orthorhombic Ca$_{2}$PF in Pmmn, orthorhombic, +2% biaxial strain in the (001) plane by rVV10 → volume 21.7 Å³/atom
Ba2IrCu in R3m, -1.5% biaxial strain in the (0001) plane by r2SCAN → density of states within about 0.2 eV of the Fermi level 0.533 states/eV per atom, energy relative to the unstrained cell 4.922 meV/atom, mean in-plane stress, positive in tension -1.524 GPa